Simulation summary

We ran vdW-DF2 on BaS$_{2}$ in I4/mcm, #140 (+0.5% biaxial strain parallel to (001)) and found that its strain energy per atom is 0.341 meV per atom and its average in-plane normal stress (+ tensile, − compressive) is 0.443 GPa.